DFT results

Formula & Space group & Case & observed & Functional & Remark & Result \\
\hline
VIrRh4 & Cmmm, No. 65 & - & - & vdW-DF-cx & - & volume per atom 13.6 Å3/atom \\
In7P4As3 & Cm, No. 8 & - & - & PET-MAD-S 1.6 (machine-learned potential) & - & arithmetic mean of the Voigt and Reuss shear moduli 27.42 GPa; polycrystalline Young's modulus (Hill) 71.53 GPa; νH 0.304; Vickers hardness (empirical model) 4.141 GPa \\
CaAg3Ga3 & P21/m, No. 11 & - & - & r2SCAN+D4 & - & average DOS within approximately ±0.4 eV of the Fermi level 0.347 states/eV per atom \\
Ta10Nb3 & P-1, No. 2 & - & - & HSE06 & - & average DOS within approximately ±0.4 eV of the Fermi level 1.082 states/eV per atom \\
SrLaNiO4 & I4mm, No. 107 & (100)-oriented surface, 9.5 Å thick & - & PBEsol & doubtful & WF 3.75 eV \\
hexagonal close-packed Al & - & (10-11)-oriented surface, 6.5 Å thick & Al (Fm-3m): work function = 4.2 eV (approximate) & r2SCAN+D3(BJ)-ATM & - & WF 4.17 eV \\
Ba2TiTaO6 & Fm-3m, No. 225 & neutral antisite tantalum on the titanium sublattice, vs. pure elements, 40 atoms/cell & - & MACE-MPA-0 (machine-learned potential) & - & formation enthalpy 1.65 eV \\
InAsS3 & - & neutral S vacancy (next to 1 As and 2 In) in a sheet, 20-atom cell & - & PBEsol+D3(BJ) & doubtful & VBM depth below vacuum 5.51 eV \\
TiTaFeCo & F-43m & - & - & PBEsol & - & formation energy per atom -0.29 eV/atom \\
BaSbAsP & Cm & - & - & SOGGA11 & - & volume per atom 29.0 Å3/atom \\
MnCoPd6 & P4/mmm, No. 123 & neutral missing palladium atom (next to 4 Mn and 8 Pd), 32 atoms/cell & - & r²SCAN & - & average DOS within approximately ±0.4 eV of the Fermi level 0.774 states/eV per atom; spin polarization P close to the Fermi level -31.81 %; M_tot per cell 32 μB; maximum local spin moment 4.267 μB \\
Ti2RhSi2 & P4/mbm & (100) surface, 9.1 Å film & - & HSE06 & - & average DOS within approximately ±0.2 eV of the Fermi level 0.375 states/eV per atom \\